DFT results

formula & system & functional & remark & d$_{min}$(Zn_ads-Co_surf) [angstrom] & d$_{min}$(C_ads-Co_surf) [angstrom] & largest Zn-C bond length change upon adsorption [angstrom] & largest C-H bond length change upon adsorption [angstrom] & maximum change in C–C bond length upon adsorption [angstrom] \\
\hline
diethylzinc on a clean cobalt (0001) surface & molecular adsorption, coverage 0.68 nm⁻² & r²SCAN+rVV10 & at best metastable, as a reacted form is lower in r2SCAN+rVV10 & 2.48 & 2.06 & 0.271 & 0.034 & -0.012 \\